First-principles data

Task: estimate the r2SCAN on HSE06 geometries result for the (Si_Al + Ga_Al) complex in corundum (alumina) (charge 0, spin 1/2, about C3 symmetry, nucleus: O with 3 Al at 1.81 to 1.91 Å and 1 Ga at 1.96 Å, 1.96 Å from the atom with the most spin, mean of 3 alike) (remark: this charge is never the stable one; in a test radical the isotropic part was over 25% off the all-electron value).
Answer: isotropic hyperfine interaction with the oxygen-17 nucleus -169 MHz and ¹⁷O anisotropic hfi parameter (A∥ − a)/2 -17.4 MHz